Simulation summary

Task: estimate the rev-vdW-DF2 result for B2FeNi (No. 11).
Answer: electronic density of states near the Fermi level (within about 0.2 eV) 0.378 states/eV per atom

Q: What does DFT (PBEsol) give for a neutral Te vacancy defect (Vac_Te) in CdHgSeTe (No. 156) (simulation box of 36 atoms)?
A: The average outward displacement of the defect's nearest neighbors is -0.405 Å and the max. displacement of host atoms is 0.833 Å.